Calculated properties

1. hexagonal Al1 B1 Ba1 F2 O3 (P63/m, hexagonal): LMBJ (remark: doubtful) hole mass (harmonic mean over directions) 6.275 m_e
2. trigonal Bi1 F1 O1 (P3m1, trigonal): rev-vdW-DF2 hole mass (harmonic mean over directions) 1.651 m_e, median energy of the optical transitions 5.612 eV